{"compound": "Ru5Nb2Ti3", "space_group": "No. 123", "system": "(101) face, film thickness 9.0 Å", "method": "r²SCAN+SOC", "average DOS within approximately ±0.2 eV of the Fermi level [states/eV per atom]": 0.698}
{"compound": "AlMoV6", "space_group": "No. 200", "system": "neutral Mo_V center, 32-atom supercell", "method": "r²SCAN+SOC", "average DOS within approximately ±0.4 eV of the Fermi level [states/eV per atom]": 0.965}